DFT results

intermetallic Co2Cu2Al (space group R-3m), Pb-for-Al substitution (Pb_{Al}), site fraction 1/7 by DFT-r2SCAN (remark: doubtful: the cells may be in different spin or electronic states, so their differences needn't come from the stated change) -> lattice constant a 2.625 Å, lattice constant c 30.35 Å, mean distance from the doped site to its 12 nearest neighbours 2.664 Å, change in volume per atom 7.171 %
gallium aluminum nitride (GaAl2N3) (space group C2/m) by DFT-r2SCAN -> lattice constant a 12.63 Å, lattice constant b 2.900 Å, lattice constant c 5.805 Å
indium gallium telluride (InGaTe2), Zn-for-In substitution (Zn_{In}) in a sheet, site fraction 1/9 by DFT-r2SCAN -> lattice constant a 4.216 Å, height between the outermost atoms 5.296 Å, mean distance from the doped site to its 4 nearest neighbours 2.592 Å, change in area per atom 0.335 %
scandium manganese fluoride (ScMnF5) (space group C2/c) by DFT-r2SCAN -> lattice constant a 8.844 Å, lattice constant b 6.440 Å, lattice constant c 7.736 Å
intermetallic CaPdIn (space group P31m), Pt-for-Pd substitution (Pt_{Pd}) (next to 3 Ca and 6 In), site fraction 1/9 by DFT-r2SCAN -> lattice constant a 7.520 Å, lattice constant c 4.138 Å, mean distance from the doped site to its 9 nearest neighbours 2.896 Å, change in volume per atom -0.071 %
Na2CdSnS4 (space group I-4), Li substituting for Na (site 2 of 2), 1 in 8 by DFT-r2SCAN -> lattice constant a 6.289 Å, lattice constant c 10.73 Å, mean distance from the doped site to its 4 nearest neighbours 2.660 Å, change in volume per atom -0.750 %
Ga2AlBAs4 (space group Cm), S-for-As substitution (S_{As}) (site 1 of 4), site fraction 1/36 by DFT-r2SCAN -> lattice constant a 12.73 Å, lattice constant b 3.862 Å, lattice constant c 6.706 Å, mean distance from the doped site to its 4 nearest neighbours 2.417 Å, change in volume per atom -0.157 %
intermetallic Y3Zn (space group Cmmm) by DFT-r2SCAN -> lattice constant a 5.056 Å, lattice constant b 5.061 Å, lattice constant c 8.832 Å, density 4.880 g/cm³, mean distance to the nearest neighbour 3.202 Å, mean distance from Zn to its 8 nearest neighbours 3.077 Å
LaOH (space group F-43m), P-for-O substitution (P_{O}), site fraction 1/8 by DFT-r2SCAN -> lattice constant a 5.781 Å, mean distance from the doped site to its 4 nearest neighbours 2.684 Å, change in volume per atom 5.799 %
calcium rhodium nickel boride (Ca2Rh4NiB4) (space group Fmmm), Hf-for-Ca substitution (Hf_{Ca}), site fraction 1/8 by DFT-r2SCAN -> lattice constant a 5.463 Å, lattice constant b 9.227 Å, lattice constant c 11.22 Å, mean distance from the doped site to its 19 nearest neighbours 2.992 Å, change in volume per atom -1.365 %
strontium copper arsenide (SrCu4As2) (space group P4_2/mnm), Zn-for-Cu substitution (Zn_{Cu}), site fraction 1/16 by DFT-r2SCAN -> lattice constant a 7.654 Å, lattice constant c 3.942 Å, mean distance from the doped site to its 9 nearest neighbours 2.683 Å, change in volume per atom 1.046 %
niobium oxide (Nb2O5) (space group P-1) by DFT-r2SCAN -> lattice constant a 3.825 Å, lattice constant b 3.981 Å, lattice constant c 6.726 Å
intermetallic Mg2CuGa8 (space group Cmmm) by DFT-r2SCAN -> lattice constant a 5.912 Å, lattice constant b 5.916 Å, lattice constant c 10.88 Å
cadmium mercury sulfide (Cd2HgS3) (space group Cm), Cl-for-S substitution (Cl_{S}) (site 2 of 6), site fraction 1/18 by DFT-r2SCAN -> lattice constant a 15.50 Å, lattice constant b 4.197 Å, lattice constant c 9.977 Å, mean distance from the doped site to its 4 nearest neighbours 2.841 Å, change in volume per atom 1.815 %
calcium nickel nitride (CaNiN) (space group P4_2/mmc), Cu-for-Ni substitution (Cu_{Ni}), site fraction 1/8 by DFT-r2SCAN -> lattice constant a 3.557 Å, lattice constant c 6.971 Å, mean distance from the doped site to its 2 nearest neighbours 1.818 Å, change in volume per atom 0.890 %
zinc-blende GaAs, P-for-Ga substitution (P_{Ga}), site fraction 1/16 by DFT-r2SCAN -> lattice constant a 5.685 Å, mean distance from the doped site to its 4 nearest neighbours 2.527 Å, change in volume per atom 0.982 %
WCr4Ga (space group F-43m), Sb substituting for Cr, 1 in 16 by DFT-r2SCAN -> lattice constant a 6.797 Å, mean distance from the doped site to its 6 nearest neighbours 2.519 Å, change in volume per atom 3.700 %
In7AlAs5Sb3 (space group Pm) by DFT-r2SCAN -> lattice constant a 7.635 Å, lattice constant b 4.405 Å, lattice constant c 14.57 Å
LaZnPO (space group R-3m), In substituting for Zn, 1 in 8 by DFT-PBEsol -> lattice constant a 4.036 Å, lattice constant c 31.06 Å, mean distance from the doped site to its 4 nearest neighbours 2.545 Å, change in volume per atom 1.822 %
indium gallium aluminum oxide (In2GaAlO6) (space group P1) by DFT-r2SCAN -> lattice constant a 3.123 Å, lattice constant b 6.266 Å, lattice constant c 6.406 Å
intermetallic HfAgZn (space group P-62m) by DFT-r2SCAN -> lattice constant a 7.775 Å, lattice constant c 3.002 Å
intermetallic Sc3NiZn2 (space group Cmmm) by DFT-r2SCAN -> lattice constant a 4.651 Å, lattice constant b 13.79 Å, lattice constant c 3.264 Å, density 5.143 g/cm³, mean distance to the nearest neighbour 2.773 Å, shortest distance between two atoms 2.698 Å
vanadium chromium aluminum carbide (V3CrAl2C2) (space group P3m1) by DFT-PBEsol -> lattice constant a 2.866 Å, lattice constant c 12.88 Å, density 5.124 g/cm³, mean distance to the nearest neighbour 2.153 Å, shortest distance between two atoms 1.946 Å
magnesium vanadium oxide (Mg3V2O8) (space group Cmce), Sn-for-vanadium substitution (Sn_{V}), site fraction 1/4 by DFT-r2SCAN -> lattice constant a 6.105 Å, lattice constant b 11.51 Å, lattice constant c 8.431 Å, mean distance from the doped site to its 4 nearest neighbours 1.950 Å, change in volume per atom 3.583 %